{"compound": "Zr2CoNi6", "space_group": "C2/m", "method": "r2SCAN meta-GGA", "D_calc [g/cm3]": 8.62, "energy relative to competing phases [meV atom⁻¹]": 35, "atomisation energy per atom [eV per atom]": 5.25, "Fermi-level density of states [per eV per atom]": 0.82}
{"compound": "PtAu2Sn4", "space_group": "R-3m", "method": "r²SCAN+rVV10", "D_calc [g/cm3]": 11.12, "energy relative to competing phases [meV atom⁻¹]": 57, "atomisation energy per atom [eV per atom]": 4.16, "Fermi-level density of states [per eV per atom]": 0.40}
{"compound": "InMoS2", "space_group": "P-6m2", "method": "r2SCAN meta-GGA", "D_calc [g/cm3]": 5.57, "atomisation energy per atom [eV per atom]": 4.16, "Fermi-level density of states [per eV per atom]": 0.503}
{"compound": "Zr2SiAsSe2", "space_group": "#115", "method": "r²SCAN+rVV10", "D_calc [g/cm3]": 6.47, "energy relative to competing phases [meV atom⁻¹]": 38, "atomisation energy per atom [eV per atom]": 5.43, "Fermi-level density of states [per eV per atom]": 0.32}
{"compound": "NbBa2S4", "space_group": "#139", "method": "r2SCAN meta-GGA", "D_calc [g/cm3]": 4.47, "energy relative to competing phases [meV atom⁻¹]": 25, "atomisation energy per atom [eV per atom]": 5.11, "Fermi-level density of states [per eV per atom]": 0.29}
{"compound": "LuLiS2", "space_group": "#166", "method": "r²SCAN+rVV10", "D_calc [g/cm3]": 5.32, "energy relative to competing phases [meV atom⁻¹]": -84, "atomisation energy per atom [eV per atom]": 5.19}
{"compound": "Ni12Tb2Ge7", "space_group": "#174", "method": "r2SCAN meta-GGA", "D_calc [g/cm3]": 8.97, "energy relative to competing phases [meV atom⁻¹]": 10, "Fermi-level density of states [per eV per atom]": 0.45}
{"compound": "NiSi26C27", "space_group": "F-43m", "method": "r2SCAN meta-GGA", "D_calc [g/cm3]": 3.30, "energy relative to competing phases [meV atom⁻¹]": 76, "atomisation energy per atom [eV per atom]": 6.36, "Fermi-level density of states [per eV per atom]": 0.05}
{"compound": "K2MgC2O6", "space_group": "#166", "method": "r²SCAN+rVV10", "D_calc [g/cm3]": 2.88, "energy relative to competing phases [meV atom⁻¹]": -15, "atomisation energy per atom [eV per atom]": 5.38, "measured": "density = 2.671 g/cm³ (single crystal)"}
{"compound": "Hf3Ru3SiAs2", "space_group": "P-62m", "method": "r2SCAN meta-GGA", "D_calc [g/cm3]": 11.85, "energy relative to competing phases [meV atom⁻¹]": -37, "atomisation energy per atom [eV per atom]": 6.33, "Fermi-level density of states [per eV per atom]": 0.51}
{"compound": "PrPdHg", "space_group": "P-62m", "method": "r2SCAN meta-GGA", "D_calc [g/cm3]": 10.70, "energy relative to competing phases [meV atom⁻¹]": -35, "Fermi-level density of states [per eV per atom]": 0.67}
{"compound": "θ-TaN", "space_group": "P-6m2", "method": "r2SCAN meta-GGA", "D_calc [g/cm3]": 15.03, "energy relative to competing phases [meV atom⁻¹]": 22, "atomisation energy per atom [eV per atom]": 7.71, "measured": "TaN (hexagonal, P-62m): cohesive energy = 7.8 eV per atom (atomization enthalpy at 298 K, thermochemical cycle); TaN (ε, hexagonal, P-62m): density = 14.3 g/cm³"}